DFT results

a free-standing (100) film of 8 cation layers cut from tetragonal (P42/nmc) ZrO2, indexed on a 3.6 × 3.6 × 5.2 Å cell, in-plane lattice relaxed, with areas as cut, bare / r²SCAN+rVV10 (remark: not checked against measurements; the film left that phase as it relaxed, and what it became depends on the search) / cation sublattice layer spacing L1–L2 (L1 at the surface, both faces averaged): 1.095 Å / cation sublattice layer spacing L2–L3 (L1 at the surface, both faces averaged): 2.611 Å / cation sublattice layer spacing L3–L4 (L1 at the surface, both faces averaged): 1.226 Å / cation sublattice layer spacing L4–L5 (L1 at the surface, both faces averaged): 2.536 Å
methylated amorphous SiO2 (a model of SiOCH), with 2.8 Si-CH3 and 1.4 OH per nm², carrying the product of Mo(CO)6 → Mo(CO)5* + CO, H2 adsorbed, 1.45 nm² of surface per supercell / r²SCAN+rVV10 (remark: one patch of a glass that a learned potential made; the slab may have a lower form) / d(H_ads–O_surf), shortest: 3.05 Å / adsorbate net charge from Bader analysis: 0.00 e